{"compound": "RhSc2Y2", "space_group": "#15", "method": "r2SCAN", "DOS at EF [per eV per atom]": 0.96}
{"compound": "Ni3Ca3Ge", "space_group": "#63", "method": "r2SCAN", "Drude plasma frequency [eV]": 3.05, "RMS Fermi velocity [×10⁵ m/s]": 3.04, "ρλ [×10⁻¹⁶ Ω m²]": 18.2, "lowest Drude plasma frequency [eV]": 1.85, "plasma frequency along the direction where it is highest [eV]": 4.05, "ρλ product along the best axis [×10⁻¹⁶ Ω m²]": 12.0}